DFT results

α-cristobalite SiO2(101) with 4.9 Q³ silanols/nm², F atom (in a molecule with no bond to the surface; bonded to Br) of intact adsorbed BrF3, surface coverage 0.61 nm⁻² | HSE06 ΔSCF on r2SCAN+rVV10 geometries (remark: not checked against measurements; less sure, as electrons probably drifted into a level that the hole pulls down) | F 1s CLS (ref. F bonded to Br in BrF3 gas, heavy-neighbour distance 1.74 Å) -1.66 eV
interstitial H in a non-crystalline In-W-Zn mixed oxide (In:W:Zn = 3:1:2 by moles of metal), model 2 (155 atoms/cell) | HSE06 (relaxed in HSE06) (remark: a learned potential made the glass; the activation energy is too high, to judge by measurements on In-Ga-Zn oxides) | percolation barrier for migration, referenced to the deepest site, charge +1 1.16 eV
amorphous In-Ga-O with In:Ga = 2:1, O atom (bonded to 3 In at 2.08 to 2.23 Å), quenched, defect-free, sample ID 5 | HSE06 on r2SCAN geometries (remark: such values missed their lab check; a learned potential made the glass) | ¹⁷O NMR quadrupolar coupling parameter C_Q 2.07 MHz
single Y atom on free-standing monolayer 1H-MoSe2 with a V_MoSe6 vacancy complex (one Mo and its six Se neighbours missing) | rev-vdW-DF2 on r2SCAN+rVV10 geometries (remark: the same calculation in r2SCAN+rVV10 missed its lab check; the empty opening is metastable) | depth of the deepest binding site below the free-atom energy (positive if bound) 7.85 eV | saddle-point energy for permeation relative to the free atom -7.52 eV | lowest-energy-site energy with respect to an adatom on the pristine monolayer -5.81 eV | transition-state energy for passing through the sheet, relative to an adatom on the pristine sheet -5.47 eV
ordered Hf0.5Zr0.5O2 in Pc, C-H pair (C(O)–H(i)), O position, neighbour shell 1 Hf + 2 Zr averaging 2.11 Å, spin moment 0 μB at q = +3, 1 μB at q = +2, metastable at q = +2 | HSE06 + one-dimensional multiphonon theory (remark: it has rearranged away from the named sites; one charge is never the lowest (negative U); the carrier changes its orbital on the way; the host also self-traps holes; depends on where the coupling is taken; such values missed their lab check badly, and real capture can be far faster) | direct non-radiative multiphonon capture cross-section for holes at 300 K, defect initially in charge state +2 1.8e-19 cm² | direct non-radiative multiphonon capture cross-section for holes at 150 K, defect initially in charge state +2 1.1e-20 cm² | direct non-radiative multiphonon capture cross-section for holes at 450 K, defect initially in charge state +2 7.7e-19 cm² | hole capture coefficient C_p at 300 K by direct multiphonon capture, initial charge state +2 1.3e-12 cm³/s | E_a of the hole-capture cross-section σ_p(T) around 300 K (initial charge state q = +2) 0.10 eV
the gas-phase oxidative addition Rh(C2H4)(acac) + H2S → RhH(C2H4)(acac)(SH), acac: acetylacetonate | ωB97M-V//ωB97X-D3(BJ) (remark: this method missed its lab check on activation energies) | activation enthalpy ΔH‡ at 298 K for the singlet pathway from isolated reactants -91.5 kJ mol⁻¹
amorphous In-Zn-O with In:Zn = 2:1, O atom (of a hydroxyl; neighbours In at 2.19 Å (which has 6 O), In at 2.23 Å (5 O), In at 2.23 Å (5 O); H at 0.986 Å; 0.99 Å from the defect) at interstitial H (charge +1; as a hydroxyl; nearest metals Zn at 2.3 Å, In at 2.6 Å, In at 2.7 Å, In at 2.7 Å and In at 2.8 Å) | r2SCAN with half a core hole (remark: such values missed their lab check; a learned potential made the glass; the structure isn't a minimum in HSE06) | shift in the O K-edge absorption threshold with respect to the same atom without the defect 1.85 eV | centre-of-gravity shift of the O K-edge absorption spectrum with respect to the same atom in the defect-free cell 1.39 eV
rhombohedral lanthanum aluminate, Sn on the Al site (Sn(Al)), N↑ − N↓ equivalent to 1 μB at q = 0 and 0 μB at q = -1 | HISS (remark: one charge is never the lowest (negative U); such barriers missed their lab check, and real ones can be far lower) | classical thermal barrier for electron capture from the 1D configuration-coordinate model, starting charge state 0 0.11 eV
TiAl (titanium aluminide) in P4/mmm, V_Al–Br complex, Br adjacent to 8 Ti and 4 Al, including the cost of creating the Al vacancy, relative to gas-phase Br2 and pure aluminum | PBEsol on rescaled r2SCAN geometries (remark: not checked against measurements; run without spin, though r2SCAN would give the crystal moments) | dissolution energy neglecting zero-point vibrations 1.76 eV | dissolution energy with r2SCAN zero-point correction 1.77 eV
AlN (aluminum nitride), Ga-S pair (Ga(Al)–S(N)), global-minimum configuration found for each charge state | DD-r2SCAN (remark: not checked against measurements) | relaxation volume at charge -1, Fermi level at the top of the valence band 19.7 Å^3 | relaxation volume in charge state -1 with the Fermi level at the conduction band minimum 12.6 Å^3 | ∂E^f/∂ε_biax, (001) plane, tensile ε > 0, q = -1, E_F = VBM -435 meV/% | strain derivative of the defect formation energy for uniaxial stress along [100] (tensile strain positive), charge state -1, E_F at the VBM, minimum over defect orientations -155 meV/% | formation energy change per unit tensile strain under [100] uniaxial stress, highest value over orientations, q = -1, E_F at the valence band maximum -154 meV/%
SiO2 on (11-20) 4H-SiC, Si atom (bonded to 2 O at 1.65 to 1.68 Å, 1 C at 1.88 Å and 1 Si at 2.37 Å; 1.5 Å from the defect's centre; 0.7 Å into the amorphous SiO2 from the interface) at an O vacancy (charge -2; 2.0 Å into the amorphous SiO2 from the interface) in a stack | HSE06 ΔSCF (remark: atoms' shifts narrowly missed their lab check; one small model of the interface; its carriers may lie in a trap of the stack's own; the defect has rebonded away from its first site; the frozen core made Si's shifts 12% too large in test molecules; includes this model's interface dipole) | E_B(Si 2p) − ⟨E_B⟩(Si 2p inside defect-free 4H-SiC) -0.13 eV
otherwise clean Si(001)-2×1, reaction SiHCl2* → SiHCl* + Cl* (decomposition of an adsorbed fragment; the group's Cl moves to a surface Si atom that is three or more bonds from its site, and its Si atom bonds to a surface Si atom that is two bonds from its site) at the two atoms of one dimer (Si-SiHCl2 and Si-H), 2.36 nm² cell | HSE06-D3(BJ)//r2SCAN+rVV10 (remark: not checked against measurements; a state with two lone dangling bonds may have a lower, spin-polarized form; the reference surface relaxed to a lower form) | energy of the products relative to the reactants -0.48 eV